C12H14Cl4N4O2Pt [P-1] by HSE06+D3(BJ) -> calculated energy gap 2.71 eV